First-principles data

Q: What does DFT (r2SCAN) give for Hf2Ti2CN3 in Cm (+1.6% biaxial strain in the (001) plane)?
A: The volume is 11.0 A^3/atom.

Task: estimate the DFT (r2SCAN) result for Mo5Ag2 in Fmmm (-0.75% biaxial strain in the (001) plane).
Answer: maximum first-shell Ag–neighbour separation r_max 3.243 Å and perpendicular strain ε_⊥ along the (001) normal 0.644 %

Q: What does PET-OMat-S (machine-learned potential) give for TlGa2P3 in I-4m2?
A: The compression modulus is 62 GPa.

Q: What does PET-MAD-S 1.6 (machine-learned potential) give for ZrN in Fm-3m (on the lattice of TiN)?
A: The modulus of rigidity (Hill average) is 230.3 GPa, the Young's modulus (Voigt–Reuss–Hill average) is 616.5 GPa, the elastic stiffness c11 is 1445 GPa, the elastic stiffness c12 is 232.2 GPa, the elastic stiffness c44 is 104.0 GPa and the ν_H is 0.339.
Experiment gives unstrained ZrN (NaCl type, Fm-3m) a shear modulus of 159 GPa. Experiment gives unstrained ZrN (fcc, Fm-3m) a Young's modulus of 510 GPa.

Task: estimate the DFT-PBE result for HfPt5 in F-43m (at 10 GPa).
Answer: density of states N(E) averaged over approximately E_F ± 0.2 eV 0.521 states/eV per atom

Task: estimate the RPBE+D3 result for MgCdZn2S4 in Pm.
Answer: ΔE_f -0.93 eV per atom

Task: estimate the DFT-PBE result for AlTaCo6 in P4/mmm.
Answer: density of states N(E) averaged over approximately E_F ± 0.2 eV 1.237 states/eV per atom, DOS spin polarization near E_F -79.29 % and largest local spin magnetic moment μ_spin 1.466 μB

Task: estimate the DFT-PBEsol result for MnPtAs in F-43m (no spin) (remark: doubtful).
Answer: density of states N(E) averaged over approximately E_F ± 0.4 eV 2.342 states/eV per atom

Q: What does DFT-PBE give for W2Ag in P-3m1?
A: The ΔE_f is 0.56 eV per atom.

Task: estimate the SCAN result for CdMgZn2Se4 in P-42m (+0.8% biaxial strain in the (110) plane).
Answer: hole effective mass (harmonic mean over directions) 0.328 mₑ

Q: What does DFT-PBEsol give for tetragonal PbTiO3 (+1% biaxial strain in the (001) plane)?
A: The hole effective mass (harmonic mean over directions) is 0.474 mₑ, the strain-induced change in total energy is 1.332 meV/atom and the average in-plane stress (tensile positive) is 1.659 GPa.

Q: What does DFT-PBE give for Co2GeSi in P21?
A: The volume is 11.7 A^3/atom.

Q: What does HSEsol give for a two-dimensional structure of SnMgO2 (remark: doubtful)?
A: The electron affinity χ is 1.09 eV.

Q: What does PW91 give for Pb3WS6 in Fm-3m (remark: doubtful)?
A: The density of states N(E) averaged over approximately E_F ± 0.2 eV is 0.281 states/eV per atom.

Q: What does MACE-MPA-0 (machine-learned potential) give for Ba2PtCdC6 in Fm-3m?
A: The compression modulus is 63 GPa.

Q: What does WC give for ZrTiS4 in Cmmm?
A: The volume is 20.9 A^3/atom.

Q: What does rev-vdW-DF2 give for CuSnAl2S5 in P3m1 (at 4 GPa)?
A: The a is 3.527 Å, the unit-cell parameter c is 14.48 Å, the theoretical density is 4.222 g/cc, the average nearest-neighbor distance ⟨d_NN⟩ is 2.424 Å, the minimum distance from Al to its nearest neighbors is 2.316 Å and the maximum first-shell Al–neighbour separation r_max is 2.579 Å.

Task: estimate the DFT (r2SCAN) result for Zn3TeO6 in R3.
Answer: calculated band gap E_g 1.88 eV

Q: What does DFT (r2SCAN) give for Cd7SeSTe5 in Cm?
A: The mean bond length between the Cd site and its 4 nearest neighbours is 2.774 Å.

Q: What does DFT-PBEsol give for TiTaC2 in R-3m?
A: The ΔE_f is -0.86 eV per atom.

Q: What does DFT-PBEsol give for TaNb3As2N2 in Pmm2?
A: The softest optical mode frequency at q = 0 (negative if unstable) is 67.14 1/cm.

Task: estimate the PW91 result for NbTaCSi in P4/mmm.
Answer: calculated band gap E_g 0.00 eV

Q: What does DFT-PBEsol give for In2GeSiO7 in Cm (+2% biaxial strain in the (010) plane)?
A: The a is 6.721 Å, the unit-cell edge length b is 8.565 Å, the unit-cell parameter c is 4.943 Å, the theoretical density is 5.278 g/cc, the average nearest-neighbor distance ⟨d_NN⟩ is 1.767 Å and the minimum distance from O to its nearest neighbors is 1.621 Å.

Task: estimate the DFT-PBEsol result for Pd4Co2Si3 in Amm2 (spins ferromagnetic).
Answer: net spin moment 0.08 Bohr magnetons per atom

Task: estimate the DFT-PBE result for YSc2InN4 in P2/m (remark: doubtful: it includes the strain energy of another functional's geometry).
Answer: ΔE_f -1.26 eV per atom

Q: What does DFT-PBE give for RhCu in Pmma (-1.2% uniaxial strain along [010])?
A: The net spin moment is 0.36 Bohr magnetons per atom.

Q: What does DFT-PBE give for La2MoN2O2 in P-6m2 (at 2.5 GPa)?
A: The volume strain ε_V is -1.637 %.

Task: estimate the DFT-PBEsol result for Ru3Co in Imm2 (+3% uniaxial strain along [010], other dimensions held).
Answer: density of states N(E) averaged over approximately E_F ± 0.2 eV 1.085 states/eV per atom, average Fermi velocity 3.907 10⁵ m/s, DOS spin polarization near E_F 3.96 %, largest local spin magnetic moment μ_spin 0.836 μB, strain-induced change in total energy 20.15 meV/atom and tension-positive uniaxial stress 16.53 GPa

Q: What does TPSS give for SnGeO4 in Cmmm?
A: The volume is 11.0 A^3/atom.

Task: estimate the DFT-PBEsol result for Rb2WF4Cl2 in P4/mmm.
Answer: volume 20.3 A^3/atom

Task: estimate the GW (G0W0@LDA) result for zinc-blende ZnS in F-43m.
Answer: calculated band gap E_g 3.40 eV
Experimentally, it has a band gap of 3.68 eV (zincblende, 300 K).

Task: estimate the MACE-MPA-0 (machine-learned potential) result for ZrS2 in Fm-3m.
Answer: volume 20.5 A^3/atom